DFT results

In1 Nb1 Ta1 in No. 107, Nb$_\text{Ta}^{0}$ center, 27-atom cell by r²SCAN+SOC => average DOS within approximately ±0.4 eV of the Fermi level 0.752 states/eV per atom